First-principles data

We ran optB88-vdW on LiCuS (Cmcm) and found that its volume is 15.4 A^3/atom.
We ran DFT (PBEsol) on In₄P₂NSb (Pmm2) and found that its formation energy from the elements is -0.01 eV atom⁻¹.
When Ba₂LaPt₃Sn₃ (R32) is calculated with DFT (PBEsol), the DOS within ~0.4 eV of EF is 0.659 states/eV per atom and the highest Γ-point phonon frequency of the simulation cell is 181.0 1/cm.
When Ni₄Mg₃In₅ (P4̄3m) is calculated with DFT (PBEsol), the lowest Γ-point phonon frequency excluding acoustic modes (imaginary reported as negative) is 85.29 1/cm.
When HfSnPtSe₆ (R3) ((0001) biaxial strain, ε = +1.2%) is calculated with HSE06+D3(BJ), the volume is 23.5 A^3/atom.
We ran DFT (PBEsol) on W₃TiC₄ (Cmm2) and found that its formation energy from the elements is -0.20 eV atom⁻¹.
When CdZn₄S₂Te₃ (R3m) (under biaxial strain of +1.6% in the (101̄0) plane, other dimensions fixed) is calculated with MACE-MPA-0+D3(BJ) (machine-learned potential), the total energy per atom referenced to zero strain is 4.902 meV per atom and the ⟨σ∥⟩ (tension positive) is 1.825 GPa.
When W₂Al₂SO₇ (Imm2) is calculated with AM05 (remark: doubtful: the cell and its end members may not have kept one structure), the WAlO₄–WAlS₄ mixing energy (Cmmm endmembers as reference) is 196.6 meV per atom.
We ran DFT (PBEsol) on Ruddlesden-Popper Ba2SnO4 (I4/mmm) (+4.5% uniaxial strain along [100]) (remark: without LO-TO splitting) and found that its maximum zone-center phonon frequency (no LO-TO splitting) is 623 1/cm.
We ran DFT (PBEsol) on CaSc2Ni3 (P4/mmm) and found that its volume is 16.5 A^3/atom.
When Hg₂AsI₂ (P1̄) (4 GPa) is calculated with rVV10, the lowest Γ-point phonon frequency excluding acoustic modes (imaginary reported as negative) is 26.71 1/cm.
When AgCu2AsTe4 (I-42m) (+0.8% biaxial strain in the (001) plane) is calculated with MS0, the DOS within ~0.2 eV of EF is 0.216 states/eV per atom.